First-principles data

[r2SCAN] O vacancy near the interface of monoclinic HfO₂(001) on amorphous SiO₂, 0.5 Å into the monoclinic HfO2 from interface 2, at a site bonded to 2 Hf + 1 Si (remark: one site in one model; includes a wider rearrangement of the stack; the same calculation in HSE06 missed its lab check): Fermi level above the monoclinic HfO₂ VBM at which charge states +2 and +1 have equal formation energy = 2.50 eV, Fermi level above the monoclinic HfO₂ VBM at which charge states +1 and 0 have equal formation energy = 2.58 eV